At the HSE06 level, interstitial N in zinc-blende CdS [F-43m] shows a distance from the N atom to its nearest neighbour, S (charge +1) of 1.57 Å and a distance from the N atom to its nearest neighbour, S (charge 0) of 1.66 Å.
At the HSE06 level, the N_i defect in 2H-MoS2 shows a distance from the N atom to its nearest neighbour, S (charge 0) of 1.64 Å and a distance from the N atom to its nearest neighbour, S (charge -1) of 1.65 Å.